DFT results

At the rVV10 level, a 2D form of ordered TiSnS0.5Se3.5 in Cm (1 layer thick) shows a density of states within about 0.2 eV of the Fermi level of 0.204 states/eV per atom.
According to HSE06, CsNaTe(100) surface in P4/nmm (slab thickness = 10.5 Å) has an electron affinity of 1.53 eV.
According to PBEsol, Sc3TeSe(010) surface in P2_1/m (slab thickness = 7.8 Å) has a work function of 3.43 eV.
At the r2SCAN level, NiO2F(110) surface in C222_1 (slab thickness = 7.9 Å) shows a net moment of 0.24 μB per atom.
According to optB88-vdW, Sr2ZnPAs(100) surface in Cmc2_1 (slab thickness = 6.3 Å) (remark: doubtful: it includes the strain energy of another functional's geometry) has a surface energy of 1.04 J/m².
At the HSE06 level, the (11-20) surface of CoNi4Cu3 in P3m1 (6.2 Å film) shows a calculated band gap of 0.00 eV.
According to MACE-MPA-0 (machine-learned potential), ordered ZrAuAl0.75Ga0.25 in P-43m has an energy of formation of -0.48 eV per atom.
According to PBEsol, a neutral vacancy on the oxygen sublattice (site 5 of 6) in a sheet of HBiSe2O6 (30-atom supercell, referenced to the pure elements) has a defect formation energy of 2.31 eV.